Relaxed structures from a DFT study of CoCp2 adsorbed on Si0.5Ge0.5(100), with OH on each dimer's Si and H on its Ge, on alternate sides of the row

They can include metastable forms and reference structures, such as a clean host or a free molecule. Learned potentials proposed many of the starting structures, and made any amorphous part.

A slab (C10CoGe28H34O4Si28, net moment 1 μB), relaxed in r2SCAN+rVV10 with the first 32 atoms held:
105
Lattice="11.0667 0 0 0 11.0667 0 0 0 32" pbc="T T F"
H 3.598 0.842 5.015
H 9.121 0.841 5.006
H 4.704 1.916 5.021
H 10.257 1.954 5.036
H 0.807 3.582 5.037
H 6.372 3.599 5.017
H 1.93 4.685 5.029
H 7.483 4.721 5.046
H 9.133 6.326 5.044
H 3.584 6.371 5
H 4.724 7.489 5.036
H 10.237 7.505 5.044
H 0.831 9.102 5.049
H 6.342 9.119 5.042
H 1.928 10.234 5.017
H 7.467 10.225 5.018
Ge 2.767 0 5.959
Ge 8.3 0 5.959
Si 0 2.767 5.959
Ge 5.533 2.767 5.959
Ge 2.767 5.533 5.959
Si 8.3 5.533 5.959
Si 0 8.3 5.959
Si 5.533 8.3 5.959
Si 1.383 1.383 7.343
Ge 6.917 1.383 7.343
Si 4.15 4.15 7.343
Ge 9.683 4.15 7.343
Si 1.383 6.917 7.343
Si 6.917 6.917 7.343
Ge 4.15 9.683 7.343
Ge 9.683 9.683 7.343
Si 2.722 2.81 8.676
Si 0.048 5.516 8.703
Ge 5.538 5.528 8.723
Ge 2.754 8.274 8.739
Si 8.258 8.305 8.689
Si 5.545 11.052 8.713
Ge -0.001 0.043 8.762
Ge 8.333 2.74 8.785
Ge 4.117 1.391 9.99
Ge 9.666 6.904 9.991
Si 1.362 4.131 10.134
Si 6.941 4.16 10.068
Si 1.398 9.694 10.056
Si 9.718 1.403 10.226
Ge 4.157 6.911 10.216
Ge 6.905 9.674 10.162
Ge 5.543 2.773 11.379
Si 8.293 5.539 11.366
Ge 11.06 8.32 11.376
Si 2.769 11.052 11.353
Ge 8.339 0.003 11.626
Si 0.029 2.775 11.58
Ge 2.722 5.489 11.617
Si 5.532 8.306 11.617
Si 1.451 1.292 12.806
Si 6.98 6.85 12.819
Si 4.087 9.763 12.827
Ge 9.647 4.25 12.884
Si 9.774 9.624 12.903
Ge 6.841 1.433 12.952
Ge 4.225 4.085 12.955
Ge 1.29 6.977 12.953
Si 4.992 0.447 14.112
Ge 3.261 2.16 14.12
Si 6.057 5.117 14.123
Ge 8.773 7.805 14.097
Ge 2.264 8.887 14.117
Si 0.503 10.615 14.074
Ge 7.771 3.34 14.168
Si 10.507 6.087 14.184
H 8.342 8.186 15.528
O 0.149 0.115 15.598
H 2.857 2.45 15.57
H 8.174 2.998 15.614
H 2.879 4.994 15.616
O 5.702 5.741 15.612
H 2.662 8.561 15.568
O 5.274 0.074 15.709
O 10.748 5.788 15.785
H 5.883 10.417 15.882
H 0.568 5.551 16.094
H 5.211 5.18 16.232
H 10.766 10.568 16.185
H 5.647 2.834 16.513
C 2.637 5.11 16.663
H 1.359 3.323 17.109
H 3.838 6.888 17.268
C 5.373 3.026 17.54
C 1.863 4.211 17.463
C 3.165 6.091 17.545
H 3.868 1.434 17.935
H 6.527 4.858 18.078
Co 3.758 4.228 18.239
C 4.427 2.283 18.299
C 5.827 4.086 18.363
C 1.788 4.736 18.796
C 2.607 5.877 18.852
C 4.411 2.796 19.641
H 1.252 4.288 19.618
C 5.254 3.92 19.676
H 2.813 6.475 19.726
H 3.8 2.428 20.45
H 5.424 4.569 20.52

A slab (C10CoGe28H34O4Si28, net moment 1 μB), relaxed in r2SCAN+rVV10 with the first 32 atoms held:
105
Lattice="11.0667 0 0 0 11.0667 0 0 0 32" pbc="T T F"
H 3.598 0.842 5.015
H 9.121 0.841 5.006
H 4.704 1.916 5.021
H 10.257 1.954 5.036
H 0.807 3.582 5.037
H 6.372 3.599 5.017
H 1.93 4.685 5.029
H 7.483 4.721 5.046
H 9.133 6.326 5.044
H 3.584 6.371 5
H 4.724 7.489 5.036
H 10.237 7.505 5.044
H 0.831 9.102 5.049
H 6.342 9.119 5.042
H 1.928 10.234 5.017
H 7.467 10.225 5.018
Ge 2.767 0 5.959
Ge 8.3 0 5.959
Si 0 2.767 5.959
Ge 5.533 2.767 5.959
Ge 2.767 5.533 5.959
Si 8.3 5.533 5.959
Si 0 8.3 5.959
Si 5.533 8.3 5.959
Si 1.383 1.383 7.343
Ge 6.917 1.383 7.343
Si 4.15 4.15 7.343
Ge 9.683 4.15 7.343
Si 1.383 6.917 7.343
Si 6.917 6.917 7.343
Ge 4.15 9.683 7.343
Ge 9.683 9.683 7.343
Si 2.724 2.808 8.675
Si 0.048 5.518 8.701
Ge 5.537 5.529 8.722
Ge 2.756 8.273 8.74
Si 8.257 8.306 8.689
Si 5.548 11.051 8.715
Ge 0 0.041 8.762
Ge 8.331 2.738 8.786
Ge 4.118 1.389 9.99
Ge 9.665 6.906 9.989
Si 1.364 4.133 10.128
Si 6.934 4.157 10.066
Si 1.397 9.691 10.057
Si 9.711 1.393 10.224
Ge 4.165 6.915 10.218
Ge 6.905 9.673 10.167
Ge 5.535 2.775 11.386
Si 8.284 5.542 11.355
Ge 11.051 8.325 11.38
Si 2.775 11.045 11.351
Si 0.03 2.768 11.561
Ge 2.725 5.494 11.611
Si 5.539 8.305 11.631
Ge 8.337 11.061 11.639
Si 1.443 1.283 12.785
Ge 9.638 4.235 12.847
Si 6.997 6.851 12.83
Si 4.082 9.758 12.838
Ge 1.291 6.979 12.94
Si 9.763 9.607 12.926
Ge 6.83 1.429 12.954
Ge 4.218 4.094 12.96
Si 4.992 0.428 14.126
Ge 3.243 2.163 14.105
Si 6.067 5.114 14.118
Ge 8.797 7.774 14.132
Ge 2.256 8.886 14.125
Si 0.488 10.61 14.071
Ge 7.776 3.334 14.154
Si 10.529 6.03 14.15
H 2.773 2.489 15.539
O 0.035 0.019 15.598
H 8.187 2.999 15.601
O 5.738 5.719 15.622
H 8.361 8.14 15.557
H 2.651 8.543 15.573
O 10.861 5.481 15.675
O 5.319 10.939 15.654
H 2.905 5.297 15.848
H 0.599 0.678 16.012
H 5.456 2.826 16.209
H 5.241 5.159 16.235
H 0.53 5.881 16.155
H 5.735 0.489 16.266
C 2.791 5.315 16.923
C 5.315 2.852 17.28
H 1.318 3.682 17.308
H 3.654 1.398 17.615
H 4.281 6.842 17.572
C 1.978 4.44 17.701
C 3.534 6.108 17.838
H 6.721 4.454 17.941
C 4.347 2.119 18.023
C 5.961 3.728 18.192
Co 3.927 4.118 18.275
C 2.11 4.801 19.086
C 3.078 5.817 19.171
C 4.501 2.44 19.415
C 5.484 3.438 19.517
H 1.599 4.329 19.91
H 3.447 6.277 20.074
H 3.917 2.028 20.222
H 5.801 3.936 20.421

A slab (C10CoGe28H34O4Si28, net moment 1 μB), relaxed in r2SCAN+rVV10 with the first 32 atoms held:
105
Lattice="11.0667 0 0 0 11.0667 0 0 0 32" pbc="T T F"
H 3.598 0.842 5.015
H 9.121 0.841 5.006
H 4.704 1.916 5.021
H 10.257 1.954 5.036
H 0.807 3.582 5.037
H 6.372 3.599 5.017
H 1.93 4.685 5.029
H 7.483 4.721 5.046
H 9.133 6.326 5.044
H 3.584 6.371 5
H 4.724 7.489 5.036
H 10.237 7.505 5.044
H 0.831 9.102 5.049
H 6.342 9.119 5.042
H 1.928 10.234 5.017
H 7.467 10.225 5.018
Ge 2.767 0 5.959
Ge 8.3 0 5.959
Si 0 2.767 5.959
Ge 5.533 2.767 5.959
Ge 2.767 5.533 5.959
Si 8.3 5.533 5.959
Si 0 8.3 5.959
Si 5.533 8.3 5.959
Si 1.383 1.383 7.343
Ge 6.917 1.383 7.343
Si 4.15 4.15 7.343
Ge 9.683 4.15 7.343
Si 1.383 6.917 7.343
Si 6.917 6.917 7.343
Ge 4.15 9.683 7.343
Ge 9.683 9.683 7.343
Si 2.723 2.81 8.676
Si 0.049 5.517 8.702
Ge 5.537 5.528 8.723
Ge 2.754 8.274 8.74
Si 8.258 8.306 8.689
Si 5.547 11.052 8.714
Ge 0 0.042 8.763
Ge 8.332 2.739 8.786
Ge 4.119 1.391 9.99
Ge 9.668 6.906 9.989
Si 1.364 4.133 10.132
Si 6.939 4.16 10.067
Si 1.399 9.694 10.059
Si 9.717 1.4 10.225
Ge 4.16 6.913 10.217
Ge 6.905 9.673 10.164
Ge 5.539 2.775 11.383
Si 8.292 5.54 11.359
Ge 11.056 8.323 11.38
Si 2.775 11.05 11.354
Ge 8.339 0 11.63
Si 0.032 2.774 11.572
Ge 2.723 5.492 11.618
Si 5.536 8.306 11.622
Si 1.446 1.285 12.798
Si 6.989 6.85 12.819
Si 4.091 9.764 12.834
Ge 9.648 4.248 12.867
Si 9.765 9.615 12.914
Ge 6.841 1.434 12.952
Ge 4.225 4.092 12.962
Ge 1.291 6.98 12.952
Si 4.992 0.453 14.118
Ge 3.252 2.163 14.115
Si 6.071 5.116 14.122
Ge 8.78 7.791 14.114
Ge 2.265 8.891 14.12
Si 0.49 10.605 14.073
Ge 7.78 3.338 14.162
Si 10.517 6.066 14.176
H 8.34 8.167 15.539
H 2.831 2.456 15.569
H 8.188 2.999 15.607
O 5.737 5.743 15.615
H 2.658 8.562 15.572
O 0.015 11.055 15.601
O 5.268 0.096 15.719
H 2.946 5.098 15.674
O 10.787 5.667 15.752
H 5.998 10.567 15.913
H 0.655 0.495 16.108
H 0.628 5.669 16.088
H 5.268 5.181 16.25
H 5.694 2.868 16.523
C 2.732 5.222 16.726
H 1.385 3.495 17.191
H 4.018 6.946 17.31
C 1.939 4.353 17.54
C 5.428 3.054 17.553
C 3.317 6.177 17.599
H 3.893 1.49 17.933
H 6.628 4.849 18.113
C 4.468 2.324 18.305
Co 3.849 4.289 18.28
C 5.912 4.09 18.39
C 1.911 4.875 18.875
C 2.78 5.979 18.917
C 4.47 2.817 19.655
C 5.343 3.916 19.703
H 1.372 4.447 19.706
H 3.026 6.566 19.788
H 3.855 2.45 20.462
H 5.534 4.548 20.557

A slab (C10CoGe28H34O4Si28, net moment 1 μB), relaxed in r2SCAN+rVV10 with the first 32 atoms held:
105
Lattice="11.0667 0 0 0 11.0667 0 0 0 32" pbc="T T F"
H 3.598 0.842 5.015
H 9.121 0.841 5.006
H 4.704 1.916 5.021
H 10.257 1.954 5.036
H 0.807 3.582 5.037
H 6.372 3.599 5.017
H 1.93 4.685 5.029
H 7.483 4.721 5.046
H 9.133 6.326 5.044
H 3.584 6.371 5
H 4.724 7.489 5.036
H 10.237 7.505 5.044
H 0.831 9.102 5.049
H 6.342 9.119 5.042
H 1.928 10.234 5.017
H 7.467 10.225 5.018
Ge 2.767 0 5.959
Ge 8.3 0 5.959
Si 0 2.767 5.959
Ge 5.533 2.767 5.959
Ge 2.767 5.533 5.959
Si 8.3 5.533 5.959
Si 0 8.3 5.959
Si 5.533 8.3 5.959
Si 1.383 1.383 7.343
Ge 6.917 1.383 7.343
Si 4.15 4.15 7.343
Ge 9.683 4.15 7.343
Si 1.383 6.917 7.343
Si 6.917 6.917 7.343
Ge 4.15 9.683 7.343
Ge 9.683 9.683 7.343
Si 2.724 2.81 8.672
Si 0.047 5.518 8.704
Ge 5.536 5.528 8.721
Ge 2.757 8.273 8.743
Si 8.258 8.304 8.687
Si 5.548 11.049 8.715
Ge 0.002 0.039 8.76
Ge 8.332 2.738 8.788
Ge 4.117 1.391 9.985
Ge 9.658 6.902 9.993
Si 1.371 4.135 10.128
Si 6.931 4.157 10.065
Si 1.397 9.692 10.061
Si 9.717 1.391 10.222
Ge 4.168 6.913 10.22
Ge 6.903 9.663 10.165
Ge 5.529 2.777 11.382
Si 8.271 5.542 11.364
Ge 11.049 8.322 11.379
Si 2.772 11.056 11.351
Si 0.04 2.767 11.556
Ge 2.733 5.492 11.619
Si 5.545 8.294 11.639
Ge 8.338 11.052 11.626
Si 1.451 1.296 12.8
Ge 9.641 4.225 12.829
Si 4.086 9.763 12.823
Ge 6.834 1.421 12.93
Si 6.98 6.828 12.865
Ge 1.289 6.977 12.94
Si 9.758 9.603 12.922
Ge 4.223 4.088 12.976
Si 5.005 0.425 14.111
Ge 3.261 2.159 14.132
Ge 7.801 3.303 14.142
Si 10.526 6.01 14.14
Ge 8.799 7.765 14.132
Ge 2.248 8.907 14.097
Si 0.481 10.618 14.059
Si 6.085 5.049 14.16
H 2.824 2.472 15.58
H 8.211 2.955 15.584
O 10.857 5.406 15.641
H 2.576 6.069 15.623
H 8.381 8.134 15.565
H 2.631 8.613 15.555
O 5.364 10.936 15.636
O 0.039 11.061 15.601
O 5.831 5.406 15.749
H 0.554 0.704 15.996
H 4.925 5.54 16.063
H 5.974 0.404 16.151
H 0.276 5.969 16.262
H 10.934 8.29 16.596
C 2.828 5.934 16.665
H 4.156 7.682 17.114
H 1.584 4.185 17.264
C 2.287 4.956 17.542
C 3.636 6.802 17.465
C 0.16 8.078 17.614
H 1.729 9.613 17.996
H 10.033 6.274 18.158
Co 1.754 6.824 18.27
C 10.759 7.024 18.437
C 1.143 8.783 18.361
C 2.87 5.136 18.843
C 3.717 6.257 18.79
H 4.277 6.68 19.609
H 2.66 4.533 19.713
C 0.295 7.16 19.739
C 1.171 8.257 19.698
H 1.81 8.6 20.497
H 0.123 6.507 20.581

A slab (C10CoGe28H34O4Si28, net moment 1 μB), relaxed in r2SCAN+rVV10 with the first 32 atoms held:
105
Lattice="11.0667 0 0 0 11.0667 0 0 0 32" pbc="T T F"
H 3.598 0.842 5.015
H 9.121 0.841 5.006
H 4.704 1.916 5.021
H 10.257 1.954 5.036
H 0.807 3.582 5.037
H 6.372 3.599 5.017
H 1.93 4.685 5.029
H 7.483 4.721 5.046
H 9.133 6.326 5.044
H 3.584 6.371 5
H 4.724 7.489 5.036
H 10.237 7.505 5.044
H 0.831 9.102 5.049
H 6.342 9.119 5.042
H 1.928 10.234 5.017
H 7.467 10.225 5.018
Ge 2.767 0 5.959
Ge 8.3 0 5.959
Si 0 2.767 5.959
Ge 5.533 2.767 5.959
Ge 2.767 5.533 5.959
Si 8.3 5.533 5.959
Si 0 8.3 5.959
Si 5.533 8.3 5.959
Si 1.383 1.383 7.343
Ge 6.917 1.383 7.343
Si 4.15 4.15 7.343
Ge 9.683 4.15 7.343
Si 1.383 6.917 7.343
Si 6.917 6.917 7.343
Ge 4.15 9.683 7.343
Ge 9.683 9.683 7.343
Si 2.724 2.81 8.674
Si 0.049 5.516 8.703
Ge 5.535 5.529 8.72
Ge 2.755 8.275 8.743
Si 8.257 8.305 8.687
Si 5.546 11.051 8.715
Ge 0.001 0.04 8.761
Ge 8.333 2.738 8.787
Ge 4.117 1.393 9.989
Ge 9.664 6.904 9.987
Si 1.369 4.133 10.132
Si 6.931 4.157 10.062
Si 1.398 9.696 10.062
Si 9.717 1.393 10.225
Ge 4.165 6.914 10.22
Ge 6.904 9.669 10.164
Ge 5.535 2.777 11.384
Si 8.278 5.542 11.351
Ge 11.053 8.322 11.378
Si 2.768 11.062 11.356
Si 0.038 2.765 11.566
Ge 2.732 5.49 11.618
Si 5.54 8.303 11.631
Ge 8.337 11.059 11.631
Si 1.453 1.298 12.818
Ge 9.63 4.227 12.832
Si 6.989 6.839 12.836
Si 4.09 9.775 12.826
Ge 6.832 1.425 12.946
Ge 1.288 6.975 12.943
Si 9.77 9.615 12.92
Ge 4.223 4.086 12.972
Si 4.987 0.453 14.131
Si 6.069 5.095 14.14
Si 10.523 6.009 14.142
Ge 8.8 7.773 14.117
Ge 2.268 8.888 14.105
Si 0.512 10.597 14.079
Ge 3.251 2.177 14.153
Ge 7.778 3.324 14.153
H 8.362 8.144 15.547
H 2.828 2.51 15.593
H 8.208 2.98 15.591
O 10.841 5.4 15.642
H 2.654 8.584 15.56
O 5.3 0.047 15.711
O 5.768 5.634 15.67
H 2.58 5.964 15.717
O 0.225 10.97 15.676
H 10.679 0.622 15.851
H 5.963 10.433 15.855
H 4.939 5.388 16.101
H 0.255 5.958 16.274
H 10.901 8.242 16.503
C 2.782 5.868 16.775
H 4.133 7.602 17.2
H 1.481 4.169 17.394
C 0.101 8.083 17.536
C 3.578 6.754 17.571
C 2.185 4.941 17.666
H 1.665 9.635 17.861
H 9.943 6.326 18.157
Co 1.664 6.853 18.297
C 1.075 8.826 18.264
C 10.67 7.084 18.407
C 3.594 6.268 18.918
C 2.71 5.175 18.984
C 1.067 8.381 19.627
H 4.127 6.714 19.743
C 0.185 7.289 19.71
H 2.45 4.615 19.869
H 1.69 8.764 20.42
H 11.056 6.686 20.584

A slab (C10CoGe28H34O4Si28, net moment 1 μB), relaxed in r2SCAN+rVV10 with the first 32 atoms held:
105
Lattice="11.0667 0 0 0 11.0667 0 0 0 32" pbc="T T F"
H 3.598 0.842 5.015
H 9.121 0.841 5.006
H 4.704 1.916 5.021
H 10.257 1.954 5.036
H 0.807 3.582 5.037
H 6.372 3.599 5.017
H 1.93 4.685 5.029
H 7.483 4.721 5.046
H 9.133 6.326 5.044
H 3.584 6.371 5
H 4.724 7.489 5.036
H 10.237 7.505 5.044
H 0.831 9.102 5.049
H 6.342 9.119 5.042
H 1.928 10.234 5.017
H 7.467 10.225 5.018
Ge 2.767 0 5.959
Ge 8.3 0 5.959
Si 0 2.767 5.959
Ge 5.533 2.767 5.959
Ge 2.767 5.533 5.959
Si 8.3 5.533 5.959
Si 0 8.3 5.959
Si 5.533 8.3 5.959
Si 1.383 1.383 7.343
Ge 6.917 1.383 7.343
Si 4.15 4.15 7.343
Ge 9.683 4.15 7.343
Si 1.383 6.917 7.343
Si 6.917 6.917 7.343
Ge 4.15 9.683 7.343
Ge 9.683 9.683 7.343
Si 2.723 2.809 8.675
Si 0.048 5.517 8.703
Ge 5.537 5.529 8.721
Ge 2.753 8.276 8.741
Si 8.257 8.305 8.69
Si 5.547 11.051 8.714
Ge 0 0.041 8.761
Ge 8.334 2.736 8.785
Ge 4.118 1.389 9.988
Ge 9.663 6.904 9.992
Si 1.365 4.132 10.133
Si 6.935 4.152 10.061
Si 1.396 9.696 10.059
Si 9.716 1.394 10.226
Ge 4.16 6.913 10.215
Ge 6.904 9.671 10.166
Ge 5.533 2.776 11.382
Si 8.28 5.533 11.355
Ge 11.054 8.324 11.38
Si 2.769 11.057 11.353
Si 0.035 2.764 11.571
Ge 2.729 5.49 11.614
Si 5.534 8.304 11.625
Ge 8.337 11.062 11.635
Si 1.462 1.3 12.81
Si 6.975 6.833 12.823
Si 4.082 9.767 12.826
Ge 6.828 1.428 12.949
Ge 9.633 4.225 12.853
Ge 1.288 6.974 12.941
Si 9.771 9.616 12.921
Ge 4.217 4.083 12.964
Si 4.991 0.431 14.124
Ge 3.257 2.172 14.149
Si 6.071 5.076 14.132
Si 10.522 6.022 14.148
Ge 8.783 7.769 14.093
Ge 2.258 8.887 14.113
Si 0.501 10.63 14.078
Ge 7.779 3.319 14.169
H 8.326 8.139 15.513
O 0.171 0.162 15.585
H 2.82 2.511 15.582
H 8.183 2.981 15.615
H 2.667 8.546 15.562
O 5.336 10.915 15.637
O 5.774 5.487 15.715
O 10.848 5.468 15.673
H 5.091 6.147 15.862
H 8.411 10.854 15.865
H 6.015 0.298 16.153
H 10.957 8.391 16.194
H 10.723 10.676 16.19
H 0.067 6.114 16.329
C 8.305 10.865 16.94
C 10.815 8.392 17.266
H 6.837 9.227 17.325
H 9.808 1.313 17.588
H 9.122 6.963 17.57
C 7.494 9.989 17.718
C 9.058 0.583 17.855
C 9.833 7.659 17.991
H 1.169 9.968 17.957
C 0.403 9.244 18.197
Co 9.441 9.655 18.28
C 7.636 10.343 19.104
C 8.606 0.29 19.189
C 9.99 7.953 19.389
C 10.99 8.933 19.514
H 7.129 9.868 19.928
H 8.981 0.745 20.092
H 9.398 7.534 20.188
H 0.245 9.408 20.428

A slab (Ge28H24O4Si28), relaxed in r2SCAN+rVV10 with the first 32 atoms held:
84
Lattice="11.0667 0 0 0 11.0667 0 0 0 28" pbc="T T F"
H 3.598 0.842 5.015
H 9.121 0.841 5.006
H 4.704 1.916 5.021
H 10.257 1.954 5.036
H 0.807 3.582 5.037
H 6.372 3.599 5.017
H 1.93 4.685 5.029
H 7.483 4.721 5.046
H 9.133 6.326 5.044
H 3.584 6.371 5
H 4.724 7.489 5.036
H 10.237 7.505 5.044
H 0.831 9.102 5.049
H 6.342 9.119 5.042
H 1.928 10.234 5.017
H 7.467 10.225 5.018
Ge 2.767 0 5.959
Ge 8.3 0 5.959
Si 0 2.767 5.959
Ge 5.533 2.767 5.959
Ge 2.767 5.533 5.959
Si 8.3 5.533 5.959
Si 0 8.3 5.959
Si 5.533 8.3 5.959
Si 1.383 1.383 7.343
Ge 6.917 1.383 7.343
Si 4.15 4.15 7.343
Ge 9.683 4.15 7.343
Si 1.383 6.917 7.343
Si 6.917 6.917 7.343
Ge 4.15 9.683 7.343
Ge 9.683 9.683 7.343
Si 2.723 2.808 8.674
Si 0.047 5.516 8.702
Ge 5.537 5.529 8.722
Ge 2.755 8.276 8.742
Si 8.257 8.305 8.688
Si 5.546 11.051 8.714
Ge 0 0.042 8.762
Ge 8.334 2.739 8.787
Ge 4.116 1.389 9.989
Ge 9.663 6.904 9.989
Si 1.365 4.131 10.13
Si 6.936 4.158 10.065
Si 1.398 9.697 10.06
Si 9.716 1.395 10.226
Ge 4.163 6.914 10.218
Ge 6.904 9.671 10.164
Ge 5.539 2.771 11.378
Si 8.283 5.542 11.362
Ge 11.057 8.319 11.373
Si 2.769 11.058 11.36
Si 0.034 2.767 11.571
Ge 2.727 5.49 11.61
Si 5.536 8.308 11.63
Ge 8.336 11.061 11.631
Si 1.454 1.298 12.818
Si 6.987 6.85 12.838
Si 4.082 9.766 12.835
Ge 6.828 1.422 12.949
Ge 9.637 4.233 12.856
Ge 1.29 6.973 12.94
Si 9.777 9.617 12.908
Ge 4.225 4.088 12.95
Si 4.983 0.448 14.132
Ge 3.258 2.183 14.14
Si 6.066 5.098 14.121
Ge 8.796 7.791 14.115
Ge 2.258 8.879 14.118
Si 0.503 10.614 14.078
Ge 7.771 3.323 14.154
Si 10.514 6.051 14.154
H 8.373 8.163 15.548
O 0.144 0.12 15.594
H 2.832 2.525 15.58
H 8.179 2.994 15.602
O 5.719 5.679 15.637
H 2.663 8.546 15.565
O 5.294 0.056 15.713
O 10.794 5.688 15.746
H 0.197 4.872 15.935
H 5.653 10.249 15.886
H 10.813 10.567 16.21
H 5.39 5.047 16.282
